Relaxed structures from a DFT study of SiH2Cl adsorbed on Si-terminated tetragonal MoSi2(112) precovered with 8.1 Cl per nm²

They can include metastable forms and reference structures, such as a clean host or a free molecule. Learned potentials proposed many of the starting structures, and made any amorphous part.

A slab (Cl11H2Mo24Si61), relaxed in rev-vdW-DF2 with the first 48 atoms held:
98
Lattice="12.8556 0 0 -3.222 9.6417 0 0 0 25" pbc="T T F"
Si 3.178 3.18 6
Si 9.606 3.18 6
Si -0.039 6.394 6
Si 6.389 6.394 6
Si 3.172 9.608 6
Si 9.6 9.608 6
Si 5.609 2.397 6.673
Si 12.036 2.397 6.673
Si 2.392 5.611 6.673
Si 8.82 5.611 6.673
Si -0.825 8.825 6.673
Si 5.603 8.825 6.673
Mo 1.581 1.583 7.321
Mo 8.009 1.583 7.321
Mo 4.793 4.797 7.321
Mo 11.22 4.797 7.321
Mo 1.576 8.011 7.321
Mo 8.004 8.011 7.321
Si 3.982 0.769 7.968
Si 10.41 0.769 7.968
Si 0.765 3.983 7.968
Si 7.193 3.983 7.968
Si 3.977 7.197 7.968
Si 10.404 7.197 7.968
Si 3.196 3.199 8.641
Si 9.624 3.199 8.641
Si -0.02 6.413 8.641
Si 6.407 6.413 8.641
Si 3.191 9.627 8.641
Si 9.619 9.627 8.641
Mo 5.597 2.385 9.289
Mo 12.024 2.385 9.289
Mo 2.38 5.599 9.289
Mo 8.808 5.599 9.289
Mo -0.836 8.813 9.289
Mo 5.591 8.813 9.289
Si 1.57 1.571 9.937
Si 7.997 1.571 9.937
Si 4.781 4.785 9.937
Si 11.209 4.785 9.937
Si 1.564 7.999 9.937
Si 7.992 7.999 9.937
Si 4 0.787 10.609
Si 10.428 0.787 10.609
Si 0.784 4.001 10.609
Si 7.212 4.001 10.609
Si 3.995 7.215 10.609
Si 10.423 7.215 10.609
Mo 3.186 9.624 11.226
Mo 9.614 9.621 11.23
Mo 3.183 3.185 11.294
Mo 9.608 3.183 11.268
Mo -0.016 6.404 11.286
Mo 6.408 6.394 11.25
Si 5.551 2.453 11.889
Si 11.983 2.451 11.884
Si 2.398 5.608 11.906
Si 8.794 5.605 11.894
Si -0.859 8.813 11.884
Si 5.577 8.789 11.898
Si 1.762 1.506 12.545
Si 8.202 1.496 12.526
Si 1.611 8.041 12.546
Si 8.029 8.038 12.52
Si 4.859 4.873 12.73
Si -1.615 4.834 12.773
Mo 3.987 7.244 13.145
Mo 4.062 0.702 13.21
Mo 10.504 0.707 13.208
Mo 0.789 4.033 13.188
Mo 7.227 4.024 13.215
Mo 10.4 7.235 13.161
Si 3.144 3.546 13.842
Si 9.569 3.503 13.821
Si 6.398 1.534 13.923
Si 0.021 6.372 13.866
Si -0.038 1.575 13.957
Si 6.226 6.2 14.368
Si 5.815 8.61 14.441
Si 8.758 5.832 14.532
Si -0.69 8.65 14.465
Si 2.79 8.951 14.527
Si 9.187 8.967 14.536
Si 2.441 5.794 14.602
Cl 3.549 2.045 15.352
Cl 9.977 2.053 15.354
Cl 6.69 2.962 15.527
Cl 0.151 3.11 15.524
Cl 5.571 5.715 16.357
Cl -0.869 8.852 16.524
Cl 5.553 9.013 16.476
Cl 9.096 5.433 16.565
Cl 2.351 8.942 16.568
Cl 8.789 8.929 16.577
Si 2.327 5.471 16.97
H 2.711 4.068 17.303
Cl 0.334 5.715 17.537
H 3.125 6.436 17.759

A slab (Cl11H2Mo24Si61), relaxed in rev-vdW-DF2 with the first 48 atoms held:
98
Lattice="12.8556 0 0 -3.222 9.6417 0 0 0 25" pbc="T T F"
Si 3.178 3.18 6
Si 9.606 3.18 6
Si -0.039 6.394 6
Si 6.389 6.394 6
Si 3.172 9.608 6
Si 9.6 9.608 6
Si 5.609 2.397 6.673
Si 12.036 2.397 6.673
Si 2.392 5.611 6.673
Si 8.82 5.611 6.673
Si -0.825 8.825 6.673
Si 5.603 8.825 6.673
Mo 1.581 1.583 7.321
Mo 8.009 1.583 7.321
Mo 4.793 4.797 7.321
Mo 11.22 4.797 7.321
Mo 1.576 8.011 7.321
Mo 8.004 8.011 7.321
Si 3.982 0.769 7.968
Si 10.41 0.769 7.968
Si 0.765 3.983 7.968
Si 7.193 3.983 7.968
Si 3.977 7.197 7.968
Si 10.404 7.197 7.968
Si 3.196 3.199 8.641
Si 9.624 3.199 8.641
Si -0.02 6.413 8.641
Si 6.407 6.413 8.641
Si 3.191 9.627 8.641
Si 9.619 9.627 8.641
Mo 5.597 2.385 9.289
Mo 12.024 2.385 9.289
Mo 2.38 5.599 9.289
Mo 8.808 5.599 9.289
Mo -0.836 8.813 9.289
Mo 5.591 8.813 9.289
Si 1.57 1.571 9.937
Si 7.997 1.571 9.937
Si 4.781 4.785 9.937
Si 11.209 4.785 9.937
Si 1.564 7.999 9.937
Si 7.992 7.999 9.937
Si 4 0.787 10.609
Si 10.428 0.787 10.609
Si 0.784 4.001 10.609
Si 7.212 4.001 10.609
Si 3.995 7.215 10.609
Si 10.423 7.215 10.609
Mo 3.189 3.182 11.245
Mo -0.024 6.405 11.228
Mo 6.403 6.409 11.228
Mo 9.632 3.186 11.275
Mo 3.178 9.616 11.288
Mo 9.602 9.608 11.279
Si 5.57 2.401 11.92
Si 12.051 2.391 11.879
Si 2.366 5.572 11.896
Si 8.786 5.598 11.886
Si -0.883 8.883 11.88
Si 5.55 8.878 11.885
Si 4.817 4.825 12.523
Si 1.774 7.924 12.532
Si 8.184 7.928 12.539
Si -1.599 4.821 12.557
Si 8.041 1.625 12.746
Si 1.637 1.654 12.748
Mo 7.194 4.02 13.145
Mo 3.995 0.816 13.211
Mo 10.451 0.823 13.188
Mo 0.778 4.027 13.171
Mo -2.372 7.128 13.22
Mo 4.076 7.135 13.201
Si -0.039 0.259 13.825
Si 9.652 3.151 13.841
Si 6.333 0.367 13.851
Si -0.042 7.95 13.905
Si 6.387 8.028 13.958
Si 3.045 2.985 14.385
Si 2.597 5.419 14.44
Si -0.743 2.519 14.542
Si 8.998 5.393 14.471
Si 6.018 5.777 14.506
Si 5.524 2.663 14.579
Si -0.423 5.735 14.559
Cl 3.552 8.498 15.332
Cl 9.931 8.444 15.387
Cl 0.194 9.382 15.506
Cl 6.607 9.544 15.521
Cl 2.571 2.538 16.433
Cl 8.862 5.541 16.537
Cl 2.398 5.812 16.481
Cl 11.932 2.294 16.61
Cl -0.788 5.763 16.602
Cl 5.655 5.772 16.565
Si 5.828 2.211 16.906
Cl 7.9 2.202 17.165
H 5.369 0.842 17.27
H 5.26 3.223 17.828

A slab (Cl11H2Mo24Si61), relaxed in rev-vdW-DF2 with the first 48 atoms held:
98
Lattice="12.8556 0 0 -3.222 9.6417 0 0 0 25" pbc="T T F"
Si 3.178 3.18 6
Si 9.606 3.18 6
Si -0.039 6.394 6
Si 6.389 6.394 6
Si 3.172 9.608 6
Si 9.6 9.608 6
Si 5.609 2.397 6.673
Si 12.036 2.397 6.673
Si 2.392 5.611 6.673
Si 8.82 5.611 6.673
Si -0.825 8.825 6.673
Si 5.603 8.825 6.673
Mo 1.581 1.583 7.321
Mo 8.009 1.583 7.321
Mo 4.793 4.797 7.321
Mo 11.22 4.797 7.321
Mo 1.576 8.011 7.321
Mo 8.004 8.011 7.321
Si 3.982 0.769 7.968
Si 10.41 0.769 7.968
Si 0.765 3.983 7.968
Si 7.193 3.983 7.968
Si 3.977 7.197 7.968
Si 10.404 7.197 7.968
Si 3.196 3.199 8.641
Si 9.624 3.199 8.641
Si -0.02 6.413 8.641
Si 6.407 6.413 8.641
Si 3.191 9.627 8.641
Si 9.619 9.627 8.641
Mo 5.597 2.385 9.289
Mo 12.024 2.385 9.289
Mo 2.38 5.599 9.289
Mo 8.808 5.599 9.289
Mo -0.836 8.813 9.289
Mo 5.591 8.813 9.289
Si 1.57 1.571 9.937
Si 7.997 1.571 9.937
Si 4.781 4.785 9.937
Si 11.209 4.785 9.937
Si 1.564 7.999 9.937
Si 7.992 7.999 9.937
Si 4 0.787 10.609
Si 10.428 0.787 10.609
Si 0.784 4.001 10.609
Si 7.212 4.001 10.609
Si 3.995 7.215 10.609
Si 10.423 7.215 10.609
Mo 9.605 3.192 11.223
Mo 3.176 9.626 11.233
Mo 3.204 3.179 11.264
Mo -0.02 6.414 11.268
Mo 6.408 6.395 11.272
Mo 9.611 9.605 11.263
Si 5.588 2.373 11.927
Si 2.424 5.6 11.892
Si 8.756 5.654 11.871
Si -0.825 8.832 11.876
Si 5.59 8.83 11.889
Si 12.006 2.372 12.024
Si 8.061 1.599 12.526
Si -1.481 4.742 12.534
Si 1.595 1.602 12.612
Si 1.634 8.072 12.627
Si 4.829 4.78 12.716
Si 8.04 8.013 12.78
Mo 3.993 7.237 13.109
Mo 4.001 0.754 13.238
Mo 10.398 0.789 13.192
Mo 7.264 3.932 13.214
Mo 0.847 4.035 13.15
Mo -2.387 7.217 13.184
Si 3.145 3.334 13.832
Si 0.103 6.351 13.816
Si 6.296 6.639 13.821
Si -3.024 9.56 13.774
Si 9.564 4.888 13.97
Si 6.173 1.983 14.429
Si 2.971 9.229 14.415
Si 9.306 2.642 14.481
Si 2.57 5.66 14.548
Si -0.519 8.556 14.475
Si 5.559 8.954 14.528
Si 11.804 1.332 15.141
Cl 3.133 1.866 15.427
Cl -0.05 3.251 15.419
Cl 6.717 5.231 15.407
Cl 9.819 6.362 15.569
Cl 2.423 8.702 16.391
Cl 5.998 2.354 16.495
Cl -0.907 8.667 16.523
Cl 9.243 2.74 16.588
Cl 5.755 8.617 16.589
Si 2.657 5.359 16.916
Cl 11.952 0.635 17.071
H 2.927 3.931 17.247
H 3.715 6.22 17.508
Cl 0.818 5.808 17.764

A slab (Cl11H2Mo24Si61), relaxed in rev-vdW-DF2 with the first 48 atoms held:
98
Lattice="12.8556 0 0 -3.222 9.6417 0 0 0 25" pbc="T T F"
Si 3.178 3.18 6
Si 9.606 3.18 6
Si -0.039 6.394 6
Si 6.389 6.394 6
Si 3.172 9.608 6
Si 9.6 9.608 6
Si 5.609 2.397 6.673
Si 12.036 2.397 6.673
Si 2.392 5.611 6.673
Si 8.82 5.611 6.673
Si -0.825 8.825 6.673
Si 5.603 8.825 6.673
Mo 1.581 1.583 7.321
Mo 8.009 1.583 7.321
Mo 4.793 4.797 7.321
Mo 11.22 4.797 7.321
Mo 1.576 8.011 7.321
Mo 8.004 8.011 7.321
Si 3.982 0.769 7.968
Si 10.41 0.769 7.968
Si 0.765 3.983 7.968
Si 7.193 3.983 7.968
Si 3.977 7.197 7.968
Si 10.404 7.197 7.968
Si 3.196 3.199 8.641
Si 9.624 3.199 8.641
Si -0.02 6.413 8.641
Si 6.407 6.413 8.641
Si 3.191 9.627 8.641
Si 9.619 9.627 8.641
Mo 5.597 2.385 9.289
Mo 12.024 2.385 9.289
Mo 2.38 5.599 9.289
Mo 8.808 5.599 9.289
Mo -0.836 8.813 9.289
Mo 5.591 8.813 9.289
Si 1.57 1.571 9.937
Si 7.997 1.571 9.937
Si 4.781 4.785 9.937
Si 11.209 4.785 9.937
Si 1.564 7.999 9.937
Si 7.992 7.999 9.937
Si 4 0.787 10.609
Si 10.428 0.787 10.609
Si 0.784 4.001 10.609
Si 7.212 4.001 10.609
Si 3.995 7.215 10.609
Si 10.423 7.215 10.609
Mo 9.625 3.189 11.241
Mo -0.033 6.406 11.234
Mo 6.403 6.4 11.222
Mo 3.164 9.617 11.239
Mo 3.195 3.185 11.264
Mo 9.614 9.614 11.269
Si 5.612 2.39 11.909
Si 12.008 2.402 11.896
Si 2.368 5.62 11.897
Si 8.825 5.594 11.866
Si -0.887 8.882 11.876
Si 5.615 8.81 11.979
Si 11.23 4.838 12.553
Si 1.746 7.97 12.571
Si 1.604 1.621 12.747
Si 8.056 1.619 12.7
Si 4.821 4.778 12.74
Si 8.008 7.987 12.688
Mo 7.227 4.008 13.125
Mo 4.037 0.818 13.196
Mo 10.442 0.802 13.174
Mo 0.774 4.032 13.161
Mo 4.044 7.209 13.181
Mo 10.451 7.161 13.198
Si 12.736 0.246 13.796
Si 3.225 3.153 13.825
Si 6.456 6.359 13.784
Si 3.276 9.625 13.793
Si -0.082 8.048 13.956
Si 9.428 3.019 14.311
Si 8.894 5.527 14.447
Si 5.912 2.287 14.545
Si 11.912 2.63 14.497
Si 2.629 5.502 14.49
Si -0.438 5.799 14.516
Si 4.833 7.907 15.435
Cl 9.993 8.522 15.371
Cl 6.579 9.329 15.397
Cl 0.169 9.553 15.555
Cl 8.828 2.532 16.289
Cl -0.539 2.252 16.522
Cl 8.762 5.787 16.503
Cl 2.461 5.447 16.567
Cl -0.799 5.77 16.564
H 3.806 3.059 16.688
Si 5.15 2.424 16.834
Cl 5.658 6.538 16.782
Cl 3.609 8.947 16.805
H 4.993 1.102 17.485
Cl 6.246 3.565 18.155

A slab (Cl11H2Mo24Si61), relaxed in rev-vdW-DF2 with the first 48 atoms held:
98
Lattice="12.8556 0 0 -3.222 9.6417 0 0 0 25" pbc="T T F"
Si 3.178 3.18 6
Si 9.606 3.18 6
Si -0.039 6.394 6
Si 6.389 6.394 6
Si 3.172 9.608 6
Si 9.6 9.608 6
Si 5.609 2.397 6.673
Si 12.036 2.397 6.673
Si 2.392 5.611 6.673
Si 8.82 5.611 6.673
Si -0.825 8.825 6.673
Si 5.603 8.825 6.673
Mo 1.581 1.583 7.321
Mo 8.009 1.583 7.321
Mo 4.793 4.797 7.321
Mo 11.22 4.797 7.321
Mo 1.576 8.011 7.321
Mo 8.004 8.011 7.321
Si 3.982 0.769 7.968
Si 10.41 0.769 7.968
Si 0.765 3.983 7.968
Si 7.193 3.983 7.968
Si 3.977 7.197 7.968
Si 10.404 7.197 7.968
Si 3.196 3.199 8.641
Si 9.624 3.199 8.641
Si -0.02 6.413 8.641
Si 6.407 6.413 8.641
Si 3.191 9.627 8.641
Si 9.619 9.627 8.641
Mo 5.597 2.385 9.289
Mo 12.024 2.385 9.289
Mo 2.38 5.599 9.289
Mo 8.808 5.599 9.289
Mo -0.836 8.813 9.289
Mo 5.591 8.813 9.289
Si 1.57 1.571 9.937
Si 7.997 1.571 9.937
Si 4.781 4.785 9.937
Si 11.209 4.785 9.937
Si 1.564 7.999 9.937
Si 7.992 7.999 9.937
Si 4 0.787 10.609
Si 10.428 0.787 10.609
Si 0.784 4.001 10.609
Si 7.212 4.001 10.609
Si 3.995 7.215 10.609
Si 10.423 7.215 10.609
Mo 3.181 3.198 11.237
Mo 9.621 3.198 11.24
Mo 3.187 9.604 11.248
Mo 9.619 9.626 11.25
Mo -0.026 6.389 11.311
Mo 6.387 6.391 11.264
Si 5.577 2.356 11.907
Si 11.996 2.394 11.887
Si 2.341 5.66 11.888
Si 8.766 5.662 11.866
Si -0.806 8.818 11.867
Si 5.578 8.821 11.885
Si 8.037 1.604 12.537
Si 4.98 4.706 12.523
Si 1.623 1.604 12.588
Si -1.443 4.736 12.619
Si 1.635 8.059 12.741
Si 8.012 8.027 12.751
Mo 10.411 0.802 13.14
Mo 3.995 0.788 13.155
Mo 7.286 3.924 13.21
Mo 4.031 7.237 13.21
Mo -2.411 7.27 13.16
Mo 0.85 3.901 13.315
Si 6.366 6.669 13.824
Si 9.637 9.575 13.777
Si 3.17 4.764 13.943
Si -0.042 6.66 13.882
Si 9.547 4.881 13.976
Si 5.911 2.121 14.448
Si 3.038 9.384 14.364
Si -0.641 2.1 14.488
Si 9.265 2.594 14.509
Si -0.846 8.995 14.508
Si 5.638 8.988 14.527
Si 2.93 2.533 14.559
H 0.881 3.938 15.159
Cl 6.686 5.221 15.377
Cl 3.45 6.229 15.497
Cl 9.625 6.504 15.491
Si -0.001 5.194 15.652
H -1.317 4.646 16.04
Cl 2.408 8.94 16.342
Cl 5.721 2.518 16.491
Cl 12.176 1.915 16.57
Cl 2.545 2.498 16.605
Cl 8.979 2.595 16.575
Cl 5.911 8.648 16.575
Cl -1.059 8.774 16.575
Cl 0.919 5.646 17.431

A slab (Cl10Mo24Si60), relaxed in rev-vdW-DF2 with the first 48 atoms held:
94
Lattice="12.8556 0 0 -3.222 9.6417 0 0 0 25" pbc="T T F"
Si 3.178 3.18 6
Si 9.606 3.18 6
Si -0.039 6.394 6
Si 6.389 6.394 6
Si 3.172 9.608 6
Si 9.6 9.608 6
Si 5.609 2.397 6.673
Si 12.036 2.397 6.673
Si 2.392 5.611 6.673
Si 8.82 5.611 6.673
Si -0.825 8.825 6.673
Si 5.603 8.825 6.673
Mo 1.581 1.583 7.321
Mo 8.009 1.583 7.321
Mo 4.793 4.797 7.321
Mo 11.22 4.797 7.321
Mo 1.576 8.011 7.321
Mo 8.004 8.011 7.321
Si 3.982 0.769 7.968
Si 10.41 0.769 7.968
Si 0.765 3.983 7.968
Si 7.193 3.983 7.968
Si 3.977 7.197 7.968
Si 10.404 7.197 7.968
Si 3.196 3.199 8.641
Si 9.624 3.199 8.641
Si -0.02 6.413 8.641
Si 6.407 6.413 8.641
Si 3.191 9.627 8.641
Si 9.619 9.627 8.641
Mo 5.597 2.385 9.289
Mo 12.024 2.385 9.289
Mo 2.38 5.599 9.289
Mo 8.808 5.599 9.289
Mo -0.836 8.813 9.289
Mo 5.591 8.813 9.289
Si 1.57 1.571 9.937
Si 7.997 1.571 9.937
Si 4.781 4.785 9.937
Si 11.209 4.785 9.937
Si 1.564 7.999 9.937
Si 7.992 7.999 9.937
Si 4 0.787 10.609
Si 10.428 0.787 10.609
Si 0.784 4.001 10.609
Si 7.212 4.001 10.609
Si 3.995 7.215 10.609
Si 10.423 7.215 10.609
Mo 3.196 3.178 11.25
Mo 9.607 3.192 11.222
Mo 3.175 9.62 11.24
Mo -0.02 6.41 11.257
Mo 6.395 6.393 11.264
Mo 9.612 9.608 11.265
Si 2.424 5.602 11.848
Si 5.593 2.373 11.914
Si 8.751 5.662 11.867
Si -0.825 8.836 11.874
Si 5.596 8.826 11.878
Si 12.008 2.37 12.012
Si 8.057 1.599 12.531
Si -1.477 4.737 12.536
Si 1.593 1.605 12.62
Si 4.832 4.752 12.721
Si 1.628 8.067 12.654
Si 8.038 8.012 12.805
Mo 4.003 7.243 13.15
Mo 10.398 0.798 13.192
Mo 7.267 3.936 13.21
Mo 0.865 4.046 13.176
Mo -2.386 7.22 13.172
Mo 3.995 0.772 13.254
Si 3.212 3.254 13.84
Si 0.067 6.364 13.789
Si 6.331 6.643 13.82
Si -3.02 9.56 13.781
Si 9.56 4.892 13.963
Si 2.576 5.624 14.327
Si 6.148 2.011 14.436
Si 2.98 9.267 14.415
Si 9.303 2.648 14.476
Si -0.503 8.544 14.478
Si 5.592 8.965 14.533
Si 11.796 1.329 15.144
Cl -0.067 3.259 15.436
Cl 6.693 5.221 15.403
Cl 3.07 1.847 15.498
Cl 9.809 6.359 15.564
Cl 2.481 8.644 16.375
Cl 5.968 2.36 16.501
Cl -0.842 8.565 16.541
Cl 9.227 2.726 16.584
Cl 5.793 8.603 16.583
Cl 11.966 0.631 17.073
